At the HSEsol level, Si substituting for Sb (5-fold site) in Sb2SSeI2 (space group Pmn21) (1 in 8) shows a computed ε(lowest unoccupied) − ε(highest occupied) of 0.881 eV, a total spin moment per cell of 1 μB and a max. atomic spin moment ms of 0.227 μB.

According to HSEsol, an aluminum atom occupying a hafnium lattice site (Al(Hf)) (site 1 of 2) in trigonal HfSSe (space group P3m1, trigonal) (1 in 8) has a computed ε(lowest unoccupied) − ε(highest occupied) of 0.000 eV.